{"formula": "GaN", "sg": "P6₃mc", "case": "ordered Sc-for-Ga substitution (1 per 6 Ga sites), wurtzite structure, neutral Ga5ScN6 cell of symmetry P31m, in tension along [0001], other stresses relaxed", "xc": "r2SCAN", "remark": "on a k-mesh that may miss the band edges", "theoretical HOMO–LUMO gap under 12.5% tensile strain (zero if the dopant introduces carriers) [eV]": 1.66, "theoretical HOMO–LUMO gap under 13.9% tensile strain (zero if the dopant introduces carriers) [eV]": 1.53, "theoretical HOMO–LUMO gap under 14.5% tensile strain (zero if the dopant introduces carriers) [eV]": 1.48, "theoretical HOMO–LUMO gap under 15% tensile strain (zero if the dopant introduces carriers) [eV]": 1.44, "theoretical HOMO–LUMO gap under 15.3% tensile strain (zero if the dopant introduces carriers) [eV]": 1.43, "theoretical HOMO–LUMO gap under 15.6% tensile strain (zero if the dopant introduces carriers) [eV]": 1.42}
{"formula": "single Li atom on suspended pristine single-layer 1H-WSe₂, 4% biaxial tension applied", "case": "where it lands", "xc": "r2SCAN+rVV10", "remark": "this method missed its lab check", "atom-to-midplane distance of the sheet [Å]": 3.07}
{"formula": "4H-CSi", "case": "Ni(Si), 4H polytype, charge -2, spin 1, on the hexagonal site of Si, about C3v symmetry, nucleus: Ni with 4 C at 2.01 to 2.03 Å, part of the defect and with the most spin", "xc": "DD-PBE0 on HSE06 geometries", "remark": "transition-metal guests' couplings missed their lab check; the orbital term is left out, and may be large", "dipolar hyperfine parameter T for ⁶¹Ni (A∥ = A_iso + 2T) [MHz]": 18.9}
{"formula": "low-density amorphous InGaZnO₄ (5.53 g/cm³) with one O atom replaced by Cl", "case": "at an O site originally bonded to Ga at 1.87 Å, In at 2.11 Å, In at 2.24 Å, In at 2.42 Å", "xc": "HISS", "remark": "a learned potential made the glass; not checked against measurements; one site in one model; includes a lasting rearrangement of the glass", "E_CBM - E(-/+) [eV]": -0.29}
{"formula": "gas-phase dissociative ionization e⁻ + hfac → CF3C(O)CHCO⁺ + CF3 + 2 e⁻", "case": "parent molecule: the neutral radical of the hexafluoroacetylacetonato ligand", "xc": "r2SCAN-D4//ωB97X-D3(BJ)", "remark": "not checked against measurements", "0 K thermochemical limit for the reaction [eV]": 11.02}
{"formula": "molybdenum–lutetium neutral-atom pair in isolation", "case": "lowest electronic state found, the interaction energy over the bare nuclei's repulsion", "xc": "scalar-relativistic r2SCAN", "remark": "not checked against measurements", "φ(r = 0.35 Å)": 0.0815, "φ(r = 0.4 Å)": 0.0638, "φ(r = 0.45 Å)": 0.0503, "φ(r = 0.5 Å)": 0.0394, "φ(r = 0.6 Å)": 0.0246, "φ(r = 0.7 Å)": 0.0162}
{"formula": "a-InGaZnO (In:Ga:Zn = 3:1:1)", "case": "O atom (bonded to 3 In; 2.94 Å from the defect) at interstitial H (charge +1; as a hydroxyl; nearest metals In at 2.6 Å, In at 2.6 Å, In at 3.0 Å, Ga at 3.2 Å and In at 3.8 Å)", "xc": "LAK on r2SCAN geometries", "remark": "such values missed their lab check; a learned potential made the glass", "oxygen-17 quadrupolar coupling C_Q [MHz]": 4.45}
{"formula": "gaseous AgCl(PMe3)", "case": "name: chloro(trimethylphosphine)silver", "xc": "ωB97M-V//ωB97X-D3(BJ)", "remark": "not checked against measurements; the ion is at best metastable", "vertical photodetachment energy of the anion [eV]": 0.74}
{"formula": "the reaction SiClOH* → OH* + SiCl* on Si-terminated hexagonal MoSi2(10-11)", "xc": "rev-vdW-DF2", "oxygen-silicon distance in the activated complex (bond being broken) [Å]": 2.26, "modulus of the imaginary harmonic frequency of the transition structure on a rigid slab [1/cm]": 150, "q_ads(TS), net Bader charge [e]": -0.69, "change in forward activation energy on including zero-point energy [eV]": -0.02}
{"formula": "aqueous Si(OH)₃-OPO(OH)₂ + HF₂⁻ reaction (Si–O cleavage, cluster model of phosphosilicate glass)", "case": "3 further explicit waters, etchant at 1 mol/L, associative path", "xc": "ωB97M-V/C-PCM//B3LYP-D4", "remark": "this method missed its lab check", "largest free energy barrier at 25 °C measured from the reactants or any preceding minimum [kJ/mol]": 37.1, "log10 of the Eyring rate constant per bond (s⁻¹) at 25 °C and 1 M etchant": 6.3}
{"formula": "Pd13Tl9", "sg": "P-3m1", "case": "r2SCAN structure", "xc": "LAK + Boltzmann transport with a constant mean free path", "remark": "the same calculation in r2SCAN missed its lab check", "apparent carrier conc. n_Hall at 295 K (from magnitude of avg. RH) [×10²² cm⁻³]": 0.992, "Hall mobility at 295 K normalized to a 1 nm mean free path [cm²/Vs]": 2.37}
{"formula": "polar orthorhombic (Pca21) Hf0.5Zr0.5O2 with Y on 6.25% of the cation sites, Sc on 6.25% of the cation sites and compensating vacancies on 3.12% of the O sites", "case": "stress-free, one quasi-random Hf14Zr14Y2Sc2O62 cell", "xc": "HSE06", "remark": "the polar phase is strongly distorted", "tr(ε^S)/3 (static, relative)": 33.7, "static dielectric tensor component ε11 at fixed strain, with 1 along the long axis a": 20.1, "static dielectric constant along b at fixed strain": 26.6, "εcc(0) at fixed strain, c being the polar axis": 54.4}
{"formula": "electron attachment to an isolated HfO(OH) molecule with dissociation into neutral HfO and the OH⁻ anion", "xc": "r2SCAN-D4//ωB97X-D3(BJ)", "remark": "not checked against measurements", "0 K thermochemical limit for the reaction [eV]": 3.53}
{"formula": "lone V atom on a substrate-free pristine 1H-MoTe₂ single layer", "case": "where it lands, in a periodic sheet of 63 atoms", "xc": "HSE06+rVV10 on r2SCAN+rVV10 geometries", "highest occupied molecular orbital (HOMO) energy with respect to the vacuum on the atom's side of the sheet [eV]": -4.15, "LUMO level, with the atom-side vacuum level as zero [eV]": -3.51}
{"formula": "Cl substituting for Si at the coincidence interface of C54 TiSi2(001) with Si-terminated 3C-SiC(111)", "case": "one solute atom per 0.59 nm², matched at 3:7 surface cells, rotated by 10.7°, SiC strained by 1.6% and 1%, with a the shortest axis and c the longest", "xc": "PBEsol", "remark": "the same calculation in r2SCAN missed its lab check; an idealized interface, with no sites tried inside the SiC", "Rice-Wang ΔW_sep per solute, solute retained on the cleaved TiSi₂ surface (< 0 embrittling) [eV]": -2.08}
{"formula": "the aqueous cleavage of the Si-O bond of Si(OH)3-OSi(OH)3 (a cluster model of SiO2) by HO2⁻ (keeping its O-O bond)", "case": "3 further explicit waters, etchant at 1 mol/L, associative path", "xc": "PBE0-D3(BJ)/SMD//B3LYP-D4", "remark": "this method missed its lab check", "largest free energy barrier at 25 °C measured from the reactants or any preceding minimum [kJ/mol]": 64.6, "log10 of the Eyring rate constant per bond (s⁻¹) at 25 °C and 1 M etchant": 1.5}
{"formula": "the gas-phase dissociative ionization e⁻ + MoO2Cl(OiPr) → MoOCl(OiPr) + O⁺ + 2 e⁻", "xc": "r2SCAN-D4//ωB97X-D3(BJ)", "remark": "not checked against measurements", "0 K thermochemical limit for the reaction [eV]": 20.35}
{"formula": "OH-terminated wz-CoO(0001), 5.7 bridge-bonded OH per nm², a model for cobalt's native oxide", "case": "reaction [C5H7O2]* + MoCl5 → Cl* + [C5H7O2]MoCl4* at a full inhibitor layer of acetylacetone (enol) (bound by Hacac + OH* → C5H7O2* + H2O; 2.8 per nm²), less one molecule per cell,, 1.40 nm² cell", "xc": "rev-vdW-DF2//r2SCAN+rVV10", "remark": "not checked against measurements; in the adsorbed product the ligand only bridges to the surface; its electronic state is in doubt; other bonds change too; this method nearly closes the oxide's gap", "ΔE_rxn (separated reactants → adsorbed products) [eV]": -2.94}
{"formula": "α-cristobalite SiO2(101) with 4.9 Si-CH3 per nm²", "case": "band of the antisymmetric C-H stretch of CH3 bonded to Si (16 modes per cell), 1.6 nm² cell", "xc": "rev-vdW-DF2", "remark": "not checked against measurements", "infrared intensity per cell for polarization perpendicular to the surface [km/mol]": 1.3}
{"formula": "amorphous Al2O3", "case": "reaction Al-O + H2 → Al-H + H-O of one molecule with one Al-O bond, at one 1.78 Å bond picked as typical, with the attacked Al bonded to 5 O, and the leaving O to 3 Al at angles of 129° and 136° to the bond", "xc": "transition-state theory on r2SCAN+rVV10", "remark": "not checked against measurements; a learned potential made the glass; other bonds change too; the search is unsure in glasses with a metal; rough, as the saddle's unstable mode wasn't resolved; the attacked bond doesn't fully break; a higher saddle may lie on the way; no tunnelling or back reaction", "log₁₀ k (k in s⁻¹, from the reactant complex, 400 °C)": -8.4, "decadic logarithm of the rate in s⁻¹, normalised per bond, with the dissolved molecules in equilibrium with 1 bar of gas at 400 °C": -16.9, "log₁₀ k (k in s⁻¹, from the reactant complex, 900 °C)": 0.2, "decadic logarithm of the rate in s⁻¹, normalised per bond, with the dissolved molecules in equilibrium with 1 bar of gas at 900 °C": -7.1}
{"formula": "hydroxylated monoclinic HfO₂(1̄11) surface (2.3 terminal OH/nm², 2.3 bridging OH/nm²)", "case": "S atom (bonded to H and C, and to Hf of the surface; donating an H bond to O) of intact adsorbed PhSH, coverage 0.76 per nm²", "xc": "r2SCAN ΔSCF on r2SCAN+rVV10 geometries", "remark": "not checked against measurements", "core-level S 2p3/2 binding-energy shift (relative to S bonded to H and C in gaseous PhSH) [eV]": -1.08, "initial-state part of the S 2p3/2 shift (relative to S bonded to H and C in gaseous PhSH) [eV]": 0.36, "final-state (screening) part of the S 2p3/2 shift (relative to S bonded to H and C in gaseous PhSH) [eV]": -1.44}
{"formula": "amorphous In-Ga-Zn oxide (In:Ga:Zn = 2:1:1)", "case": "Ga atom (bonded to 4 O at 1.81 to 1.87 Å), defect-free, quenched sample 3", "xc": "LAK on r2SCAN geometries", "remark": "such values missed their lab check; a learned potential made the glass", "⁷¹Ga NMR quadrupolar coupling parameter C_Q [MHz]": 12.2}
{"formula": "amorphous In₃GaZn₂O₈ with an amorphous Al₂O₃ overlayer", "case": "Zn atom (bonded to 3 O at 1.88 to 2.21 Å and 1 N at 1.98 Å; bonded to the added N; 0.2 Å into the amorphous In3GaZn2O8 from the interface) at an O vacancy with added NH (charge 0; 1.1 Å into the amorphous In3GaZn2O8 from the interface) in a stack", "xc": "PBEsol ΔSCF on HSE06 geometries", "remark": "atoms' shifts narrowly missed their lab check; one small model of the interface", "Zn 2p core-level shift with respect to the mean binding energy in the interior of a-In₃GaZn₂O₈ without the defect [eV]": 0.07, "initial-state component of the Zn 2p binding-energy shift, referenced to the average peak position inside the pristine a-In₃GaZn₂O₈ [eV]": -0.07, "final-state term in ΔEB(Zn 2p), taking the interior mean of the defect-free amorphous In₃GaZn₂O₈ as zero [eV]": 0.14}
{"formula": "cubic Cu", "sg": "Fm3̄m", "case": "Mo(Cu)", "xc": "r2SCAN", "remark": "not checked against measurements", "dissolution energy of Mo, referenced to bulk Mo [eV]": 1.91}
{"formula": "the gas-phase dissociative electron attachment e⁻ + HfCl3(Me-amd) → HfCl3⁻ + Me-amd", "case": "Me-amd: N,N'-dimethylacetamidinato", "xc": "PBE0-D3(BJ)//ωB97X-D3(BJ)", "remark": "not checked against measurements", "0 K thermochemical limit for the reaction [eV]": 3.86}
{"formula": "bare TiN(100)", "case": "C atom (bonded to 3 H and C) of intact adsorbed BuNH2, coverage 0.86 per nm²", "xc": "r2SCAN+rVV10", "d_min(C–H) [Å]": 1.09, "maximum C–H bond length [Å]": 1.10, "carbon–carbon bond length [Å]": 1.52, "height h above the top non-H atom of the adsorbate-free slab [Å]": 3.3}
{"formula": "N_Ti in Ti(0001) (site depth 4.5 Å)", "case": "N relaxes off the site", "xc": "rev-vdW-DF2", "remark": "this method missed its lab check on pure metals; magnetic, but relaxed without spin", "substitutional incorporation energy (N source: gaseous NH₃ minus 3/2 H₂, Ti sink: crystalline Ti) [eV]": -0.62}
{"formula": "P42/mnm SnO₂ with [Br_O] = 1.7×10²¹ cm⁻³ (3.12% of O sites)", "case": "periodic array of neutral dopants, at the undoped r2SCAN lattice, site symmetry m, no spin-orbit coupling", "xc": "TASK on r2SCAN geometries", "remark": "the same calculation in HSE06 missed its lab check; another form is close in energy, and other methods may prefer it", "theoretical doping-induced band gap change between the host-like band edges [eV]": -0.062}
{"formula": "conversion of the ring species cyclo[CCCH₂CH₂CCHCH₂CH]* to cyclo[CCCH₂CHCCHCH₂CH]* with release of H* onto Ir(111)", "xc": "harmonic transition-state theory on r2SCAN+rVV10//rev-vdW-DF2", "remark": "the same calculation in rev-vdW-DF2 missed its lab check on barriers", "log10 k_fwd (s⁻¹) at 200 °C": 6.8, "log10 k_fwd (s⁻¹) at 300 °C": 7.9, "log10 k_fwd (s⁻¹) at 400 °C": 8.7, "log10 of the site-normalized backward rate constant in s⁻¹ at unit coverages, 300 °C": 7.0}
{"formula": "aqueous cleavage of the Hf-O bond of Hf(OH)3-OAl(OH)2(H2O) (a cluster model of doped or mixed HfO2) by H3PO4", "case": "3 further explicit waters, etchant at 1 mol/L, a path on which the metal first binds the new group", "xc": "r2SCAN-D4/SMD//B3LYP-D4", "remark": "this method missed its lab check; includes the metal's uptake of water; the metal may hold too few waters; forms with a further bridge, which can be much lower, were left out", "G_rel of the reactant complex (RC) at 25 °C, with the infinitely separated reactants set to zero [kJ/mol]": -44.8, "relative Gibbs energy of intermediate 1 (bond intact, new group other than H2O on the metal center, 25 °C, separated reactants = 0) [kJ/mol]": -76.3, "Gibbs free energy change from the isolated reactants to the second transition state (hydrogen transfer) at 25 °C [kJ/mol]": -53.8, "Gibbs free energy of the second intermediate (bond intact, new non-water ligand on the metal) relative to the separated reactants at 25 °C [kJ/mol]": -121.2, "free energy at 25 °C of the third activated complex (cleavage of the Hf-O bond) with the separated reactants taken as zero [kJ/mol]": -67.9, "ΔGPC relative to isolated reactants (T = 25 °C) [kJ/mol]": -74.3}
{"formula": "product complex of the gas-phase protolysis Cu(Me-amd) + CH3OH → Cu(CH3O) + HMe-amd", "case": "singlet; HMe-amd: N,N'-dimethylacetamidine, Me-amd: N,N'-dimethylacetamidinate", "xc": "ωB97X-D3(BJ)", "H–N distance (bond formed in the reaction) [Å]": 1.00, "Mayer bond order of the H–N bond formed in the reaction": 0.98}
{"formula": "hexagonal Ru", "sg": "P6₃/mmc", "case": "Ca_Ru at the unstable stacking fault along the 1/3[11̄00] slip path on (0001)", "xc": "RPBE on r2SCAN geometries", "remark": "not checked against measurements; the reference site may not be converged", "segregation energy at the site closest to the fault plane (negative = bound) [eV]": -1.070}